Computed values

Within PBEsol, NaBrF2 [#194] (uniaxial strain ∥ [0001]: -1.5%) is found to have a static dielectric constant of 6.3.